[DFT-PBEsol] CoAl in #221, freestanding (110) thin film (t = 1.2 nm), 6-atomic-layer slab, ordered H adsorption on the top side at a coverage of 8.9 × 10¹⁴ atoms/cm², conduction along [1-10] at 300 K (remark: not checked against measurements): ballistic conductance per width (Fermi level shifted by -0.2 eV) = 7.35 G₀/nm, ballistic conductance per width (Fermi level shifted by -0.1 eV) = 7.17 G₀/nm, ballistic conductance per width (Fermi level shifted by +0.1 eV) = 6.21 G₀/nm, ballistic conductance per width (Fermi level shifted by +0.2 eV) = 6.21 G₀/nm
[HSE06 on r2SCAN geometries] amorphous InGaZnO4, Zn atom (bonded to 4 O; 3.30 Å from the defect) at an O vacancy (charge 0; the missing O was bonded to 1 In, 1 Ga and 2 Zn; nearest metals Ga at 1.5 Å, Zn at 1.7 Å, In at 2.3 Å, Zn at 2.6 Å and Zn at 3.3 Å) (remark: such values missed their lab check; a learned potential made the glass): quadrupole coupling C_Q of ⁶⁷Zn = 17.8 MHz
[DFT-PBEsol] polar orthorhombic (Pca21) HfO₂ with Nb on 12.5% of the cation sites and N on 6.25% of the anion sites, fully relaxed, one Hf₂₈Nb₄O₆₀N₄ SQS, uniform shift-across (SA) switching path through Pbcm, O passing through the cation planes (remark: the same calculation in r2SCAN+rVV10 missed its lab check; real films switch at far lower fields): intrinsic coercive field from the path's steepest slope (forward) = 17.7 MV/cm, intrinsic coercive field from the path's steepest slope (backward) = 17.1 MV/cm
[a mean-field microkinetic model on r2SCAN+rVV10//rev-vdW-DF2 (worse than guessing on published processes)] thermal ALD of Ru on Ru(0001) from Ru(acac)2(CO)2, then O3, doses: 10 Pa for 2 s then 100 Pa for 10 s, with 5 s purges, acac: acetylacetonate (remark: this model missed its lab check; the model has no sink for the precursor's carbon, so any that stays limits growth): lowest temperature of the ALD window (scanned from 50 to 400 °C) = 150 °C
[DFT-r2SCAN] monoclinic HfO2 in P21/c, Sr on Hf's site next to interstitial H, net spin 1 μB at charge -2 and 0 μB at charge -3 (remark: one charge is never the lowest (negative U); the pair isn't bound at some charges; this method missed its lab check): transition level above valence band (-2/-3) = 2.10 eV, transition level below conduction band (-2/-3) = 2.48 eV
[DFT-HSE06] O vacancy near the interface of monoclinic HfO₂ with its (001) face on amorphous SiO₂, interface 2, 5.9 Å deep in monoclinic HfO₂, 3 bonds to Hf (remark: one site in one model): net spin moment (charge state -2) = 0.00 μB, shortest distance across the vacancy, Hf-Hf (charge state -2) = 3.02 Å
[r2SCAN + dilute-defect thermodynamics] Mo₃Al in #223, 0.2 at.% Al-rich (remark: this method missed its lab check on diffusion in compounds): effective activation energy at 300 °C of diffusion by the Al vacancy, formation plus migration = 8.24 eV, effective activation energy at 300 °C of diffusion by the Mo vacancy, formation plus migration = 4.44 eV, effective activation energy at 300 °C of diffusion by the Al antisite-vacancy pair, formation plus migration = 5.60 eV, effective activation energy at 300 °C of diffusion by the Mo antisite-vacancy pair, formation plus migration = 10.64 eV, effective activation energy at 300 °C of diffusion by the Al interstitial, formation plus migration = 6.30 eV, effective activation energy at 300 °C of diffusion by the Mo interstitial, formation plus migration = 8.37 eV
[r2SCAN-D4//PBE0-D3(BJ)] gas-phase reaction SiHMe3 → SiMe2 + CH4 (remark: the same calculation in ωB97M-V missed its lab check): activation enthalpy at 298 K (one step) = 299.0 kJ/mol
[r2SCAN+rVV10] Ga-doped wurtzite AlN with Ga on 8.33% of cation sites, no applied stress, one quasirandom Al₄₄Ga₄N₄₈ supercell, lowest-energy route found for polarity inversion of 48 f.u., path unconstrained: volume per cation site (at the transition state) = 21.33 Å³, c/a ratio (at the transition state) = 1.623, calculated band gap (at the transition state) = 4.14 eV
[PBEsol on r2SCAN geometries] Cd in #194, slip by 1/3[2-1-10] on the (0001) plane (remark: not checked against measurements): unstable stacking fault energy (relaxed only along the normal) = 158 mJ/m²
[r2SCAN-D4/SMD//B3LYP-D4 with no outer waters] aqueous conversion of [Cu(C3H4N2)(OH)(H2O)3]⁺ (square pyramidal, doublet, ligand bound by 1 ring N, protonated at ring N) to [Cu(C3H4N2)(OH)(H2O)4]⁺ (octahedral, doublet, ligand bound by 1 ring N, protonated at ring N), balanced by liquid water; ligand, in any protonation state: pyrazole (remark: not checked against measurements): standard Gibbs energy change at 25 °C = 7.6 kJ/mol
[PBEsol ΔSCF on r2SCAN+rVV10 geometries] hydroxylated α-Al₂O₃(0001) surface with 15.3 bridging OH groups per nm², surface Al atom (bonded to 5 O, and to N of the adsorbate; 0.9 Å below the adsorbate-free surface's top heavy atom) beside the adsorbed product of the step OH* + aniline → NHPh* + H2O, adsorbed at a surface density of 0.73 × 10¹⁴ per cm² (remark: its calibration, in a metal, may not carry over; the product may have lower forms): core-level Al 2p3/2 binding energy (from the vacuum level of the adsorbate-free surface, calibrated to one measured line) = 76.99 eV